{"formula": "MnCsAs", "sg": "P4/nmm", "xc": "r²SCAN+rVV10", "density [g/cm³]": 5.16, "energy above competing phases [meV/atom]": -134, "cohesive energy [eV/atom]": 3.11}